crystal; symmetry; system; functional; remark; result
monoclinic RbPt2Se2S; C2/m; -; PET-OMat-S+D3(BJ) (machine-learned potential); -; "transverse speed of sound in a polycrystal 1.415 km/s; elastic Debye temperature 160.7 K"
orthorhombic TaPt; Pmma; -; hybrid DFT (HSE06); -; density of states within about 0.4 eV of the Fermi level 0.603 states/eV per atom
orthorhombic Y3WO7; C222_1; Se_O (site 2 of 5), 1 out of 28; vdW-DF2; -; density of states within about 0.4 eV of the Fermi level 0.071 states/eV per atom
tetragonal CrAl8; I4/mmm; (001) facet, t_film = 5.9 Å; PBEsol+DMFT; -; calculated band gap 0.00 eV
tetragonal Cs2MgI4; I4/mmm; -; HSE03; -; "calculated smallest direct gap 3.580 eV; hole mass (harmonic mean over directions) 0.929 m_e"
blue gold (AuIn2); -; -; optB88-vdW; -; density of states within about 0.4 eV of the Fermi level 0.355 states/eV per atom
CaScAu4Al2; R-3m; -; DFT (r2SCAN); -; "lattice constant a 4.527 Å; lattice constant c 25.92 Å"
orthorhombic RuNi2Cu2Al5; Amm2; -; HSE12s; -; calculated band gap 0.00 eV
monoclinic GaAl2PSb2; Cm; (010) facet, t_film = 6.3 Å; r2SCAN+D3(BJ)-ATM; -; electron affinity 4.88 eV
PbSnS2; P-3m1; -; DFT (r2SCAN); doubtful: the gap is so narrow that the bands may be crossed or inverted; calculated smallest direct gap 0.020 eV
monoclinic PtPd4Bi; C2/m; (100) facet, t_film = 9.3 Å; DFT-PBEsol; -; work function 4.90 eV
rhombohedral Zr3C; R-3m; -; hybrid DFT (HSE06); -; "density of states within about 0.2 eV of the Fermi level 0.634 states/eV per atom; mean Fermi velocity 3.485 10⁵ m/s"
hexagonal RbScTe2; P6_3/mmc; neutral Rb_i, 32 atoms per supercell; DFT-PBEsol; doubtful; "net spin moment of the cell 0.245 μB; largest spin moment on one atom 0.021 μB"
CdGdPd2; Fm-3m; -; DFT-PBEsol; -; volume 18.9 Å³/atom
hexagonal Sc3ZnAl3Ge2; P-62m; (10-10) facet, t_film = 17.6 Å; HISS; doubtful: it includes the strain energy of another functional's geometry; surface energy 1.20 J/m2
hexagonal ordered In0.5Ga0.5S; P6_3mc; sheet, 3-layer stack; HSE06@PBE; doubtful; electron affinity 4.84 eV